Compound & System & Method & Remark & Result \\
\hline
amorphous indium-zinc oxide (1:5 In:Zn) & O atom (of a hydroxyl; neighbours Zn at 1.94 Å (which has 4 O), Zn at 1.97 Å (4 O), Zn at 2.40 Å (4 O); H at 1.014 Å; 1.01 Å from the defect) at interstitial H (charge +1; as a hydroxyl; nearest metals Zn at 2.3 Å, Zn at 2.4 Å, Zn at 2.5 Å, Zn at 2.6 Å and Zn at 3.1 Å), broadened by 1 eV, energy scale aligned to the experimental peak of ZnO & r2SCAN with half a core hole & such values missed their lab check; a learned potential made the glass & onset of the O K-edge absorption (where the cross-section reaches 0.25 Mb) 533.26 eV; centroid of the O K-edge absorption (over 528 to 548 eV) 540.10 eV; peak energy of the O K-edge absorption (1st of 2 peaks) 536.0 eV; peak energy of the O K-edge absorption (2nd of 2 peaks) 541.0 eV \\
amorphous mixed oxide of indium, gallium and zinc in the atomic proportions 2:1:3 & O atom (neighbours Zn at 1.91 Å (which has 4 O), In at 2.06 Å (5 O), In at 2.14 Å (4 O); 3.15 Å from the defect) at an O vacancy (charge 0; the missing O was bonded to 1 In and 3 Zn; nearest metals In at 1.4 Å, Zn at 1.9 Å, Zn at 2.0 Å, Zn at 2.2 Å and Zn at 3.2 Å), broadened by 1 eV, energy scale aligned to the experimental peak of ZnO & LAK with a full core hole on r2SCAN geometries & such values missed their lab check; a learned potential made the glass & onset of the O K-edge absorption (where the cross-section reaches 0.25 Mb) 531.29 eV; centroid of the O K-edge absorption (over 528 to 548 eV) 538.19 eV; peak energy of the O K-edge absorption (1st of 4 peaks) 533.0 eV; peak energy of the O K-edge absorption (2nd of 4 peaks) 536.9 eV; peak energy of the O K-edge absorption (3rd of 4 peaks) 540.5 eV; peak energy of the O K-edge absorption (4th of 4 peaks) 544.3 eV \\